DFT results

CuRu5 (P-6m2) by DFT-PBEsol -> DOS within ~0.2 eV of EF 0.837 states/eV per atom, isotropic shear modulus μ (Hill approximation) 152.7 GPa, E_VRH 391.3 GPa, C11 556.4 GPa, C12 190.8 GPa, C13 167.2 GPa
BaCuSn3 (I4mm), under biaxial strain of -1% in the (100) plane by DFT-HSE06 -> DOS within ~0.2 eV of EF 0.232 states/eV per atom, ΔE vs. the undeformed cell -2.921 meV/atom, average in-plane stress (tensile positive) 0.116 GPa